Computed values

| Crystal | Space group | System | Method | Change in volume [%] |
|---|---|---|---|---|
| AlInO$_{3}$ | P6$_{3}$/mmc | at 4.5 GPa | PBEsol | -2.154 |
| AlInN$_{2}$ | P3m1 | at 3 GPa | PBE | -1.879 |